DFT-PBEsol predicts that LaRh2GeP (I4mm) (remark: without LO-TO splitting) has a highest zone-center phonon frequency of 318 cm⁻¹.

DFT-PBEsol gives ordered PtSn0.5Si0.5S (P2_1, monoclinic) (remark: doubtful) a static dielectric constant of 23.

PET-OMat-S (machine-learned potential) gives B2 TiCo (+3% biaxial strain parallel to (110)) a volume of 14 Å³ per atom.

r²SCAN+SOC predicts that Mg3Zn3S2Se4 (Cm) (-1% uniaxial strain along [010]) has a theoretical smallest direct gap of 2.429 eV.